First-principles data

When Cs4In4As3P (space group P1, no. 1) is calculated with HSE06, the heat of formation is -0.49 eV/atom.
When Sr2MgPd4Sb3 (space group P-4m2) is calculated with r2SCAN, the heat of formation is -0.87 eV/atom.